Calculated properties

formula, space group, case, method, remark, result
BaS3Sn, "Pm-3m, cubic", at a pressure of 12 GPa, GGA-PBEsol, -, density of states N(E) averaged over approximately EF ± 0.2 eV 0.326 states/eV per atom; Hill shear modulus 48.89 GPa; polycrystalline Young's modulus (Hill) 128.3 GPa; stiffness matrix element C11 225.8 GPa; stiffness matrix element C12 58.21 GPa; stiffness matrix element C44 33.55 GPa
AsPdRh, "P-62m, hexagonal", +2% [0001] uniaxial strain, PET-OMAD-S (machine-learned potential), -, total energy per atom referenced to zero strain 1.624 meV per atom; σ_uniaxial (tensile > 0) 1.643 GPa
AgAs3Pb2, "Cc, monoclinic", -, GGA-PBEsol, -, calculated electronic band gap 0.00 eV
AlAs5B2Ga2, "R3m, rhombohedral", "ordering with R3m symmetry, 30% of pairs unlike", HSE, -, calculated electronic band gap 0.96 eV
Zr2NbRh2, Immm, -, r²SCAN, -, cell volume per atom 18.9 Å³ per atom
Ca4Hf3O11Ti, "Pm, monoclinic", -, HSE, doubtful, calculated electronic band gap 0.78 eV
C2H2N4O12, "P21/c, monoclinic", -, DD-RSH-CAM, -, calculated electronic band gap 9.41 eV
Co4Ga3Ta, "I4/mmm, tetragonal", -, WC, doubtful: it includes the strain energy of another functional's geometry, formation enthalpy -0.35 eV/atom
Ni4W, "I4/m, tetragonal", -, WC, -, density of states N(E) averaged over approximately EF ± 0.2 eV 0.927 states/eV per atom
HfSi2O6, C222, -, AM05, -, calculated minimum direct band gap 5.400 eV
kotulskite (palladium monotelluride), "P63/mmc, hexagonal", under +2.25% shear between [1-100] and [0001], SevenNet-0 (machine-learned potential), without LO-TO splitting, highest phonon wavenumber at q = 0 (without LO–TO splitting) 102 cm⁻¹
CuPt, "Pmma, orthorhombic", -, HSE, doubtful, average vF 6.973 10⁵ m/s
O8SrTiV2, "P-3m1, trigonal", -, LDA, -, calculated electronic band gap 2.27 eV
In3Lu4Ga, P4/mmm, -, OFR2, -, cell volume per atom 23.1 Å³ per atom
Cl5N2P, "P1, triclinic", -, PBEsol+D3, -, calculated electronic band gap 2.84 eV
PuRu, "Pm-3m, cubic", +2.4% [110] uniaxial strain, HSE, doubtful, density of states N(E) averaged over approximately EF ± 0.2 eV 0.597 states/eV per atom; spin polarisation near the Fermi level 50.01 %; largest local magnetic moment (spin contribution) 5.096 μB
PtSn2TaTe8, "P3m1, trigonal", -, r2SCAN+rVV10, -, density of states N(E) averaged over approximately EF ± 0.4 eV 0.435 states/eV per atom
BeMgSe6Zn4, "P3m1, trigonal", -, GGA-PBEsol, -, cell volume per atom 22.0 Å³ per atom
AsCCr4Zn2, "P-3m1, trigonal", -, LDA, -, total magnetic moment per atom 0.00 μB/atom
La3NbO7, Cmcm, +1.6% uniaxial strain along [010], GGA-PBEsol, -, calculated minimum direct band gap 3.074 eV
Br6C18, "Fdd2, orthorhombic", at a pressure of 4.5 GPa, r2SCAN+D3(BJ), -, distance from C to its farthest first-shell neighbor 1.382 Å; volume change -18.19 %
A-type yttrium oxide, -, "-3.6% strain along the [1-100] axis, no transverse cell relaxation", GGA-PBEsol, -, electron effective mass m* 0.78 m0
AsLu2Te, "P3m1, trigonal", -, HSE, -, calculated electronic band gap 0.00 eV
ordered Ba0.5Sr0.5O, "P-6m2, hexagonal", -2% [11-20] uniaxial strain, WC, -, calculated electronic band gap 2.65 eV